Simulation summary

[r²SCAN] monoclinic HfO2 [P21/c], N on O's site next to a vacancy of O: E_rel (lowest found at r = 3.56 Å, q = +1, zero at the nearest pair) = 0.53 eV, E_rel (lowest found at r = 4.03 Å, q = +1, zero at the nearest pair) = 0.28 eV, E_rel (lowest found at r = 4.17 Å, q = +1, zero at the nearest pair) = 0.43 eV, E_rel (lowest found at r = 4.26 Å, q = +1, zero at the nearest pair) = 0.26 eV, E_rel (lowest found at r = 4.61 Å, q = +1, zero at the nearest pair) = 0.55 eV, E_rel (lowest found at r = 4.72 Å, q = +1, zero at the nearest pair) = 0.58 eV